tetragonal Fe2LaC2 [I4/mmm], (001)-plane biaxial strain: +4.5% by DFT-PBEsol → lowest optical phonon at the zone centre (negative if imaginary) 99.21 cm⁻¹
monoclinic Rb4HClBr2 [P2/m], under uniaxial strain of -1% in the [001] direction by DFT (LDA) → calculated smallest direct gap 3.364 eV
orthorhombic SnTi2PbO6 [Amm2], (001)-plane biaxial strain: +1.2% by DFT-r2SCAN → calculated band gap 1.52 eV
tetragonal SnZrS4 [I-4] by DFT-r2SCAN (remark: doubtful) → hole mass (harmonic mean over directions) 1.338 m_e
tetragonal TaRb2CsPo4 [I-42m] by DFT-PBEsol → formation energy -0.49 eV/atom
monoclinic Zn2SrRbKSe4 [Cm] by SevenNet-l3i5+D3(BJ) (machine-learned potential) → lowest optical phonon at the zone centre (negative if imaginary) 51.74 cm⁻¹
ZrSn2S2Se4 [P3m1] by HSE06+D3(BJ) → calculated smallest direct gap 1.556 eV
SiB6 [Pm-3m] by PET-OMat-S (machine-learned potential) → lowest optical phonon at the zone centre (negative if imaginary) -231.6 cm⁻¹
VCoGe [F-43m] by DFT (LDA) → bulk modulus 210 GPa
tetragonal In2NaKSi2 [P4mm] by DFT-r2SCAN (remark: doubtful) → density of states within about 0.2 eV of the Fermi level 0.169 states/eV per atom
tetragonal WTiSi [I4mm] by DFT-PBEsol → density 9.830 g/cm³, mean distance to the nearest neighbour 2.661 Å, lattice constant a 3.248 Å, lattice constant c 8.321 Å, mean distance from the Si site to its 10 nearest neighbours 2.698 Å
tetragonal LaMgGe2 [P4/mmm] by DFT-r2SCAN → density of states within about 0.2 eV of the Fermi level 0.454 states/eV per atom, mean Fermi velocity 7.344 10⁵ m/s